Calculated properties

Within DFT-r2SCAN, spinel MnCr2S4 (Fd-3m) is found to have a density of 3.70 g/cc, a formation energy with respect to competing phases of -26 meV per atom and a crystal binding energy relative to isolated atoms of 4.25 eV atom⁻¹.
Within DFT-HSE06, Tc(NH₃)₂O(OH)₂ (C2) is found to have a calculated band gap of 2.54 eV.
Within r2SCAN+rVV10, the (114) face of Cu₃CdAs₄ (I4̄2m) (remark: perhaps lowered by a distortion) is found to have an E_surf of 0.21 J/m^2.
Within DFT-r2SCAN, Cr5C2Se (Cmmm) is found to have a density of 5.78 g/cc, a formation energy with respect to competing phases of 152 meV per atom, a crystal binding energy relative to isolated atoms of 4.43 eV atom⁻¹ and a DOS at E_F of 0.26 per eV per atom.
Within r2SCAN+U, CuFeNbO6 (P-1) is found to have a largest local moment of 3.93 μ_B, a magnetic polarization J of 0.00 T and a ferromagnetic stabilization energy relative to the lowest competing magnetic order of -104 meV per magnetic atom.
LaTaCuSi (Cmcm) was studied in DFT-r2SCAN, where its ΔE_f equals -0.48 eV atom⁻¹.
Within DFT-r2SCAN, TaSi (C2/m) (spin-restricted) is found to have a ΔE_f of -0.33 eV atom⁻¹.
Within DFT-r2SCAN, the (011̄2) face of Zr₆MnRu₃Al₂O₂ (R3̄m) is found to have an E_surf of 2.12 J/m^2.